Simulation summary

crystal	system	method	remark	shift of the intensity-weighted mean energy of the oxygen K-edge absorption from the same atom's defect-free value, averaged across 33 sites [eV]	defect-induced shift of the O K-edge XAS centroid for the same atom (lowest of 33 sites) [eV]	shift in the centre of gravity of the O K-edge absorption with respect to the same atom in the absence of the defect, maximum across 33 sites [eV]	O K-edge NEXAFS centroid shift scatter (1σ, N = 33 sites) [eV]	site-matched ΔEc of the O K edge relative to the pristine host, averaged over 3 sites bonded to 2 Ga [eV]
a-In–Ga–Zn–O with cation ratio In:Ga:Zn = 2:2:1	hydroxyl's O at interstitial H (charge +1)	r²SCAN with half a core hole	such values missed their lab check; a learned potential made the glass; some sites include a lasting rearrangement of the glass	1.36	1.04	1.77	0.19	1.50